Within N12, NaHSe (space group C2/m) is found to have an average high-frequency dielectric constant of 3.062, a threshold energy for strong absorption (10 per micrometer) of 3.620 eV, a R(589 nm) of 10.78 %, a refractive index at a wavelength of 589 nm of 1.977, an extinction coefficient k at 589 nm of 0.000 and a refractive index at a wavelength of 193 nm of 1.744.
CaO₃Zn₂ (space group P3m1) (at 6 GPa) was studied in PBEsol (remark: doubtful), where its average high-frequency dielectric constant equals 4.520 and its mean long-wavelength refractive index equals 2.126.
AlAsGaP (space group P3m1) (+3% biaxial strain in the (0001) plane) was studied in PBEsol (remark: doubtful), where its average high-frequency dielectric constant equals 11.32 and its mean long-wavelength refractive index equals 3.365.
CdMgO₄Zn₂ (space group Pm) (+1% biaxial strain in the (010) plane) was studied in PBEsol (remark: doubtful: the k-mesh, or the interpolation on it, may be too coarse), where its average high-frequency dielectric constant equals 5.228.
Within PBEsol, ordered Sc₀.₇₅In₀.₂₅N (space group Pm-3m) (+2% biaxial strain in the (001) plane, other dimensions held) (remark: doubtful) is found to have an average high-frequency dielectric constant of 12.66 and a mean long-wavelength refractive index of 3.558.
Within r2SCAN+D3(BJ)-ATM, rutile F₂Mg (space group P4₂/mnm) (+3% biaxial strain in the (110) plane) is found to have an average high-frequency dielectric constant of 1.944 and a mean long-wavelength refractive index of 1.394. In experiments on unstrained F2Mg (P42/mnm), the refractive index is 1.38 (approximate). In experiments on unstrained F2Mg (rutile, P42/mnm), the electronic permittivity is 1.9.
Within PBEsol, CsSbTe₂ (space group R3m) (remark: doubtful) is found to have an average high-frequency dielectric constant of 13.01 and a mean long-wavelength refractive index of 3.607.
AuRbSe (space group Cmcm) (+2% biaxial strain in the (001) plane) was studied in PBEsol, where its average high-frequency dielectric constant equals 4.774 and its mean long-wavelength refractive index equals 2.185.
BaAgNaSe2 (space group Cmme) was studied in PBEsol (remark: doubtful), where its average high-frequency dielectric constant equals 7.762 and its mean long-wavelength refractive index equals 2.786.
Cs₂I₅OTa (space group I4mm) was studied in PBEsol (remark: doubtful), where its average high-frequency dielectric constant equals 4.408 and its mean long-wavelength refractive index equals 2.099.
Within PBEsol, K₂P₂Rb₂Zn (space group R-3m) (remark: doubtful) is found to have an average high-frequency dielectric constant of 4.817 and a mean long-wavelength refractive index of 2.195.
Within AK13, GeRa₂SiSr₂ (space group P-4m2) is found to have an average high-frequency dielectric constant of 8.464 and a mean long-wavelength refractive index of 2.909.
BiP₄Sb₃Se₄ (space group P1) was studied in r2SCAN+D3(BJ) (remark: doubtful), where its average high-frequency dielectric constant equals 10.85 and its mean long-wavelength refractive index equals 3.294.
Within PBEsol, SiO2 (space group I41/amd) (+1% uniaxial strain along [100], other dimensions held) is found to have an average high-frequency dielectric constant of 1.888 and a mean long-wavelength refractive index of 1.374. When unstrained SiO2 (quartz, P3121) is measured, the refractive index is 1.55 (average index). When unstrained SiO2 (α-quartz, P3121) is measured, the electronic permittivity is 2.4.
AsBaCdF (space group P4/nmm) (+0.75% uniaxial strain along [001]) was studied in PBEsol (remark: doubtful), where its average high-frequency dielectric constant equals 8.593 and its mean long-wavelength refractive index equals 2.931.
Within EV93, BrF₆Li (space group R-3m) is found to have an average high-frequency dielectric constant of 2.320, a mean long-wavelength refractive index of 1.523 and a double refraction (n_e − n_o) of -0.017.
Within PBEsol, elpasolite Br₆Cs₂NaY (-0.8% biaxial strain in the (001) plane) is found to have an average high-frequency dielectric constant of 3.209, a mean long-wavelength refractive index of 1.792 and a double refraction (n_e − n_o) of -0.001.
Within AK13, SnZnSeTe (space group P63mc) is found to have an average high-frequency dielectric constant of 7.572 and a mean long-wavelength refractive index of 2.752.
Within r2SCAN+D4, Bi₂O₆U (space group P-3m1) (+1.5% biaxial strain in the (0001) plane) is found to have an average high-frequency dielectric constant of 7.024, a mean long-wavelength refractive index of 2.650 and a double refraction (n_e − n_o) of -0.061.
Within PBEsol, Cl₆K₂Pt (space group P4/mnc) is found to have an average high-frequency dielectric constant of 3.453 and a mean long-wavelength refractive index of 1.858. Experiment gives Cl6K2Pt (Fm-3m) a refractive index of 1.827 (at 589 nm).
C₃H₉Br₂ITe (space group C2/c) was studied in PBEsol, where its average high-frequency dielectric constant equals 3.381 and its mean long-wavelength refractive index equals 1.839.
Mn4Si7 (space group P-4c2) (+1.6% uniaxial strain along [001], other dimensions held) was studied in r²SCAN (remark: doubtful), where its average high-frequency dielectric constant equals 25.88 and its mean long-wavelength refractive index equals 5.087.
Within AK13, Cs₃NaNb₄O₁₂ (space group Im-3m) is found to have an average high-frequency dielectric constant of 6.530, a mean long-wavelength refractive index of 2.555 and a double refraction (n_e − n_o) of 0.000.
Within PBEsol, Li6WO6 (space group R-3) (on the lattice of Li6UO6) is found to have an average high-frequency dielectric constant of 3.217, a mean long-wavelength refractive index of 1.794 and a double refraction (n_e − n_o) of -0.057.